Computed values

Calculations on KLaHf2Se6 (space group P4/mmm, No. 123) with DFT-r2SCAN yield a harmonic average of the effective mass of holes over crystal directions of 0.537 mₑ, an elastic tensor component C11 of 126.5 GPa, an elastic tensor component C12 of 30.29 GPa, an elastic tensor component C13 of 39.27 GPa and an elastic tensor component C33 of 144.8 GPa.

With SevenNet-l3i5 (machine-learned potential), we obtain for FeCoMn2B4 (space group Pm, No. 6) a volume of 8.1 A^3/atom.

Calculations on CsLaTi2Se6 (space group P-6m2, No. 187) with PET-OMat-S (machine-learned potential) (remark: without LO-TO splitting) yield a highest phonon wavenumber at q = 0 (without LO–TO splitting) of 344 cm^-1.

With DFT-PBEsol, we obtain for Cs2Ni3P2I2 (space group Fmm2, No. 42) ((100) plane strained biaxially by +0.5%) a conduction-band effective mass of 0.77 mₑ.

Calculations on In2PAs (space group P-4m2, No. 115) ((100) plane strained biaxially by -1%) with PET-OMat-S (machine-learned potential) yield an E_strain of 1.851 meV per atom and a ⟨σ∥⟩ (tension positive) of -1.075 GPa.

With DFT-r2SCAN, we obtain for Sn2ZrTiO6 (space group Pmm2, No. 25) a volume of 13.8 A^3/atom.

With PET-MAD-S 1.6 (machine-learned potential), we obtain for PbZnS2 (space group R-3m, No. 166) (remark: without LO-TO splitting) a highest phonon wavenumber at q = 0 (without LO–TO splitting) of 278 cm^-1.

Calculations on In3GaO6 (space group R3, No. 146) with DFT-PBE yield a computed lowest direct bandgap of 1.453 eV.

With DFT-PBE, we obtain for monoclinic cupric fluoride (under uniaxial strain of -1.5% in the [001] direction) (remark: not the ground state; doubtful) a mean transverse strain ε_trans of 0.625 %.

Calculations on LaScIr4 (space group F-43m, No. 216) with DFT-PBEsol yield a unit cell dimension a of 7.503 Å, a density ρ of 14.98 g cm⁻³ and an average nearest-neighbor distance of 2.799 Å.

Calculations on Hf3ZrO8 (space group P-42m, No. 111) (uniaxial strain ∥ [001]: -3%, transverse dimensions constant) with HSE06@PBE yield a computed lowest direct bandgap of 6.241 eV.

Calculations on a 2D form of GeBiInTe4 (strained -1% along both in-plane axes) with DFT-PBE (remark: doubtful) yield an E_vac − E_CBM of 4.45 eV.

With DFT-HSE06, we obtain for sodium lanthanum titanate (NaLaTi2O6) (space group P4/mmm, No. 123) a computed VBM–CBM gap of 3.41 eV.

With MACE-MPA-0 (machine-learned potential), we obtain for AuInS2 (space group P3m1, No. 156) a volume of 25.7 A^3/atom.

With SevenNet-0 (machine-learned potential), we obtain for Ti2TaNbN4 (space group Pmm2) a formation energy per atom of -1.41 eV/atom.

With DFT-PBEsol, we obtain for Ce2Zn17 (space group R-3m, No. 166) a max. atomic spin moment ms of 0.644 Bohr magnetons.